First-principles data

Compound, Space group, Theory, Formation energy [eV/atom]
CoNi2, Immm, r2SCAN, -0.01
CsNa2Pb2Br7, I4/mmm, r2SCAN+rVV10, -1.46
EuAuSb, P6_3/mmc, r2SCAN+rVV10, -0.99
BaSnS2, Pnma, r2SCAN+rVV10, -1.47
CaNiRuAs2, I-4m2, r2SCAN, -0.66
YRh2Si, Cmcm, r2SCAN, -1.10
K2Ce2PuSe6, C2/m, r2SCAN+rVV10, -1.89
Y4RhAl, F-43m, r2SCAN, -0.53
TlBaVSe4, P2_1/m, r2SCAN+rVV10, -1.19
Au4Zn8Ga, Pmm2, r2SCAN, -0.09
Pu2I2Cl3, C2/m, r2SCAN+rVV10, -2.09
Rb2SmErS4, P2/m, r2SCAN+rVV10, -2.16
Mg5InSn6, Immm, r2SCAN, -0.04
BaEuAu2, Pmn2_1, r2SCAN, -0.81
YMgNi, C2/m, r2SCAN, -0.27
Rb3NaCa2F9, P-3m1, r2SCAN, -3.22
Li2RhGe2, R-3m, r2SCAN, -0.49
Ta2VRh, P4/mmm, r2SCAN, -0.33
Cs2LaPrSe4, P2/m, r2SCAN+rVV10, -2.06
Ca4HfN4, P-1, r2SCAN, -1.35
YRh2In2, P2_1/m, r2SCAN, -0.63
EuGd2O4, Fd-3m, r2SCAN, -3.49
Cs2Mo2O5(HAsO4)2·H2O, P-1, r2SCAN, -1.69
CoPd2, C2/m, r2SCAN, 0.01
Mg2CoRhAs2, Ibam, r2SCAN, -0.51
CH3Cl3Sn, Pnma, r2SCAN+rVV10, -0.68
TaNbMn4, F-43m, r2SCAN, -0.02
C13H10BrN3O3, P-1, r2SCAN+rVV10, -0.19
Rb4CuAgAs2, C2/m, r2SCAN+rVV10, -0.44
ZrRh4Zn2Ge, P4/mmm, r2SCAN, -0.73
C4H4Ag2O4S, P2_1/c, r2SCAN+rVV10, -0.52
Ti3N2, P-3m1, r2SCAN, -1.59